DFT results

| formula | space group | case | functional | remark | result |
|---|---|---|---|---|---|
| the aqueous reaction H3PO4 + Ta(O)(OH)2(NHTa(O)(OH)2) → Ta(O)(OH)2(OP(O)(OH)2) + Ta(O)(OH)2(NH2) | - | undissociated molecules at 1 mol/L in pure water, no explicit solvent | r2SCAN-D4/SMD//B3LYP-D4 | checked against only a few measurements | free-energy change ΔG from reactants to products at 25 °C -50.8 kJ mol⁻¹ |
| HfSiO4 | I4_1/amd | Gd_{Si} | DD-RSH-CAM | this method missed its lab check | lowest thermodynamically stable charge state -1 e |
| amorphous In-Zn oxide (In:Zn = 1:2) | - | O atom (bonded to 1 In and 2 Zn; 3.93 Å from the defect) at interstitial H (charge -1; as a hydroxyl; nearest metals Zn at 2.4 Å, Zn at 2.5 Å, In at 2.9 Å, Zn at 3.0 Å and In at 3.1 Å) | LAK on r2SCAN geometries | such values missed their lab check; a learned potential made the glass; it may ionize in a larger cell; metals trap two of the electrons, and in HSE06 such forms are almost never as stable as charge +1; includes a lasting rearrangement of the glass | ¹⁷O quadrupole coupling C_Q (eQV_zz/h) 4.18 MHz |
| Ir(cyclo[CCH2CH2CHCHCH2CH2CH])(MeCp) adsorbed on Ir(111) precovered with 3.7 N per nm² | - | slab area 1.61 × 10⁻¹⁴ cm² per cell | optB88-vdW//rev-vdW-DF2 | the same calculation in rev-vdW-DF2 missed its lab check on clean surfaces; an adsorbate's ring lies on the surface, and has nearly left its metal | formation energy relative to Ir(s), CH4(g) and H2(g) 12.03 eV; shift in adsorption energy vs. the clean surface (positive if weaker) 0.63 eV |
| TiN | Fm-3m | open step along [11-2] on the Ti-terminated (111) surface, (243) vicinal, unreconstructed one-layer step, 8.9 Å wide terraces, PBEsol lowest-energy edge termination at midpoint chemical potentials, least-coordinated Ti having 3 neighbours, Δn(N) = +1 per period vs. bulk and terraces | r2SCAN+rVV10 on rescaled PBEsol geometries | this method missed its lab check; run without spin, though a magnetic state lies lower; the unreconstructed terrace may be unstable against steps | E_step per period (μ halfway between the pure-element limits) -1103 meV; step energy per unit length at chemical potentials midway between the pure-element limits -212.7 meV/Å; step energy per repeat unit under Ti-rich conditions (Δμ_Ti = 0 relative to elemental Ti) 943 meV; step energy per repeat unit under N-rich conditions (Δμ_N = 0 relative to elemental N) -3148 meV |
| cubic Y2O3 | - | N_{O}-Ge_{Y} associate, defect charge 0, Y site with CN = 6, host d(Y–O) = 2.25–2.33 Å | DFT (r2SCAN) | - | mean Bader charge per atom for 2 O atoms lying 3.6 Å from the defect center -1.47 e; Y Bader charge (one atom, 3.6 Å from the defect center) 2.20 e; O Bader charge (one atom, 3.7 Å from the defect center) -1.47 e; Y Bader charge (one atom, 3.8 Å from the defect center) 2.20 e; O Bader charge (one atom, 4.0 Å from the defect center) -1.47 e; Y Bader charge (one atom, 4.9 Å from the defect center) 2.20 e |
| missing nitrogen atom with 2 added hydrogen atoms near the interface of Si3N4 with the polar faces of GaN | - | 6.0 Å inside GaN from interface 2, Si3N4/GaN on the (000-1) N face | hybrid DFT (HSE06) | one site in one model; not checked against measurements | binding energy of 2 H relative to free atoms (positive = bound), in charge state +1 before and after 4.08 eV; binding energy of 2 H relative to free atoms (positive = bound), in charge state 0 before and after 3.80 eV; binding energy of 2 H relative to free atoms (positive = bound), in charge state -1 before and after 4.00 eV; E_b(2 H), free-atom reference, positive if bound, E_F at E_C(GaN) 4.00 eV |
| a single Si adatom on Ni(100) | - | - | RPBE | - | d_min(adatom–Ni) at the lowest-energy adsorption site 2.25 angstrom; adatom z coordinate at its ground-state site, with the clean surface's topmost atom at z = 0 1.35 angstrom; Bader charge in the most favourable adsorption site 0.40 e; Hirshfeld spin moment (absolute value) of the adsorbed atom at its global-minimum adsorption site 0.03 μ_B |
| Be-substituted polar orthorhombic Hf0.5Zr0.5O2 with Be on 3.12% of cation sites and 1.56% of the O sites vacant to compensate it | - | (111) film, +2% biaxial strain, one Zr16Hf15BeO63 SQS, lowest-barrier unconstrained switching path found, 32 f.u. | HSE06 on r2SCAN+rVV10 geometries | the saddle is unconfirmed | calculated VBM–CBM gap (at the transition state) 5.57 eV |
| Mo(110), with half a layer of O in threefold hollows (2×1) | - | band of the skeletal bend at N bonded to two C and two Mo (mixed with the antisymmetric Mo-N stretch of N bonded to two C and two Mo; the lower in wavenumber of 2 such; one mode per cell) at the reacting site after the step SiMe3(NMe2) → SiMe3* + NMe2*, 1.1 nm² cell | r2SCAN+rVV10 | such values missed their lab check in r2SCAN+rVV10; the product may have lower forms | ω_harm 461 1/cm; harmonic frequency ω of the deuterated analog (D for H) 413 1/cm |
| wurtzite AlN | P63mc | Zr on Al's site next to a vacancy of Al, charge -2 | DFT (r2SCAN) | - | N Bader charge (one atom, 1.6 Å from the defect center) -2.02 e; N Bader charge (one atom, 1.8 Å from the defect center) -2.30 e; mean Bader charge per atom for 2 N atoms lying 2.7 Å from the defect center -2.23 e; mean Bader charge per atom for 2 Al atoms lying 2.7 Å from the defect center 2.39 e; mean Bader charge per atom for 2 N atoms lying 3.0 Å from the defect center -2.32 e; mean Bader charge per atom for 3 Al atoms lying 3.4 Å from the defect center 2.40 e |
| zinc blende AlN co-doped with 12.5% Mg and 4.17% W on the cation sites | - | relaxed lattice parameters and positions (zero stress), one Al40Mg6W2N48 SQS, no configurational averaging | r2SCAN+rVV10 | not checked against measurements | E − E_wz 53.3 meV per formula unit |
| a-InGaZnO (In:Ga:Zn = 3:1:1) | - | In atom (bonded to 6 O at 2.08 to 2.52 Å), quenched sample no. 8, free of defects | LAK on r2SCAN geometries | such values missed their lab check, which had only other elements; a learned potential made the glass | ¹¹⁵In quadrupole coupling C_Q (eQV_zz/h) 208 MHz |
| reaction Si2H6* + Cl* → SiH3SiH2* + HCl* on Ni-terminated δ-Ni2Si(100) (axes b < a < c) precovered with 5.7 Cl per nm² | - | slab area 1.05 × 10⁻¹⁴ cm² per cell | rev-vdW-DF2 | - | silicon-hydrogen distance in the activated complex (bond being broken) 2.05 angstrom; transition-state H–Cl distance for the bond being formed 1.56 angstrom; ν‡ (magnitude of the imaginary frequency, fixed slab) 415 1/cm; net Bader charge of the adsorbate at the transition state 0.02 e; ΔZPE‡ (forward) -0.10 eV |
| Si–N bond cleavage by aqueous OH⁻ in the silicon nitride cluster model SiF3-NHSi(NH2)3 | - | 3 additional explicit water molecules, 1 M etchant, associative mechanism | r2SCAN-D4/SMD//B3LYP-D4 | this method missed its lab check | Gibbs free energy change at 25 °C on going from the separated reactants to transition state 4 (breaking of the Si-N bond) -32.8 kJ mol⁻¹; Gibbs free energy of the product complex relative to the separated reactants at 25 °C -92.1 kJ mol⁻¹ |
| the aqueous cleavage of the Si-O bond of Si(OH)2F-OSi(OH)3 (a cluster model of SiO2) by acid hydrolysis with H3O⁺ | - | 1 further explicit water, etchant at 1 mol/L, associative path | ωB97M-V/C-PCM//B3LYP-D4 | this method missed its lab check; the change with temperature is unreliable; with so few waters the barrier may be far off | log₁₀(k_TST/s⁻¹) per bond (80 °C, [etchant] = 1 M) -1.5; log₁₀(k_TST/s⁻¹) per bond (160 °C, [etchant] = 1 M) -0.6 |